Simulation summary

We ran r²SCAN on La3RhAu in Cmcm and found that its La 5d projected DOS at the Fermi level (states/eV per La atom) is 0.97, its La 4f projected DOS at the Fermi level (states/eV per La atom) is 0.11, its Rh 4d projected DOS at the Fermi level (states/eV per Rh atom) is 0.16 and its Au 5d projected DOS at the Fermi level (states/eV per Au atom) is 0.058.
When Ta4CoNi in I422 is calculated with r²SCAN, the cell volume per atom is 15.4 Å^3/atom.
We ran r²SCAN+rVV10 on monoclinic La6 S5 Sb1 in C2/m, #12 and found that its Vzz at the Sb nucleus is -0.57 ×10²¹ V/m², its asymmetry parameter η of the Sb EFG tensor is 0.27, its Sb quadrupolar coupling constant CQ (absolute value) is 7.48 MHz and its highest nuclear quadrupole resonance frequency of antimony is 2.21 MHz.
When trigonal Cd2 F9 Fr3 K1 in P-3m1, #164 is calculated with r²SCAN, the magnetic moment per atom is 0.07 μB per atom.
When monoclinic Cu1 Ge2 Mg1 O6 in C2/c, #15 is calculated with r²SCAN, the electron band mass is 6.80 m_0.
We ran r²SCAN+rVV10 on orthorhombic Ga1 Sc1 Te3 in Pnma, #62 and found that its cell volume per atom is 31.5 Å^3/atom.
We ran r²SCAN+rVV10 on monoclinic Fe1 Ta1 Te4 in C2/m, #12 and found that its electronic density of states at the Fermi level N(EF) is 0.23 per eV per atom.
When tetragonal Mo1 Pd2 Zn1 in P4/mmm, #123 is calculated with r²SCAN, the logarithmic derivative of the magnetic moment with respect to volume is 4.47 and the bulk modulus under hydrostatic loading is 196 GPa.
We ran r²SCAN on tetragonal In1 Ru2 Y5 in I4/mcm, #140 and found that its 5p orbital population per In atom (occupied states) is 2.7 and its centroid of the occupied In 5p PDOS (EF = 0) is -1.62 eV.
We ran HSE on orthorhombic Bi1 Np1 O8 Y2 in Cmmm, #65 and found that its calculated energy band gap is 1.24 eV.
When tetragonal Ba1 Co1 La2 Mg1 in P4/mmm, #123 is calculated with r²SCAN, the Re εr at 633 nm wavelength is -5.1 and the ε2 at 633 nm is 15.
We ran r²SCAN on monoclinic yttrium oxyorthogermanate in C2/c, #15 and found that its elastic constant C44 is 49.8 GPa, its elastic constant C55 is 70.3 GPa, its elastic constant C66 is 43.9 GPa, its elastic constant C15 is -10.2 GPa, its elastic constant C25 is -1.0 GPa and its elastic constant C35 is 22.4 GPa.